DFT results

ωB97X-D3(BJ) run on gaseous AuO, name: gold monoxide finished: Hirshfeld charge of the gold atom = 0.28 e, Hirshfeld charge of the oxygen atom = -0.28 e, Hirshfeld spin population on the Au atom = 0.05, Hirshfeld spin population on the O atom = 0.95
ωB97X-D3(BJ) run on gaseous AuCl(C2H4), name: chloro(ethylene)gold finished: Hirshfeld charge of the gold atom = 0.30 e, Hirshfeld charge of the chlorine atom = -0.37 e, net charge on the bound ethylene molecule from Hirshfeld population analysis = 0.07 e
ωB97X-D3(BJ) run on gaseous Au(PH3)⁻, singlet, anion of: (phosphine)gold finished: Hirshfeld charge of the gold atom = -0.78 e, Hirshfeld fragment charge q(phosphine) = -0.22 e
ωB97X-D3(BJ) run on gaseous AuF⁻, doublet, anion of: gold monofluoride finished: Hirshfeld charge of the gold atom = -0.46 e, Hirshfeld charge of the fluorine atom = -0.54 e, Hirshfeld spin population on the Au atom = 0.87, Hirshfeld spin population on the F atom = 0.13